First-principles data

Mg-site Sn (site 2 of 3) in hexagonal InMg7 (No. 187) (1.59% Sn) was studied in PBEsol+D3(BJ), where its density of states within about 0.4 eV of the Fermi level equals 0.428 states/eV per atom.

In substituting for Au in Sr3Pt7Au2 (C2/m) (1 in 6) was studied in DFT (PBEsol), where its density of states within about 0.4 eV of the Fermi level equals 0.527 states/eV per atom.

Within rev-vdW-DF2, As-site Bi in monoclinic ordered RhAs0.5Sb0.5 (No. 14) (25% Bi) is found to have a density of states within about 0.4 eV of the Fermi level of 0.525 states/eV per atom.

triclinic ordered Ta1.6Nb0.4C (No. 2) was studied in r²SCAN+rVV10, where its density of states within about 0.4 eV of the Fermi level equals 0.269 states/eV per atom.

Within DFT (PBEsol), W-site Hf in rhombohedral MoWTaP3 (No. 146) (1 in 4) is found to have a density of states within about 0.4 eV of the Fermi level of 0.416 states/eV per atom.

tetragonal Ga16Cd2Ag18Ca9 (No. 107) (close pair) was studied in WC, where its density of states within about 0.4 eV of the Fermi level equals 0.485 states/eV per atom.

A neutral Hf-on-Nb antisite in HfNbRh6 (P4/mmm) (32-atom cell) was studied in DFT (PBEsol), where its density of states within about 0.4 eV of the Fermi level equals 0.780 states/eV per atom.

Ta-site Nb (site 1 of 2) in rhombohedral Ir3Ta (No. 166) (1 in 12) was studied in DFT (PBEsol), where its density of states within about 0.4 eV of the Fermi level equals 0.410 states/eV per atom.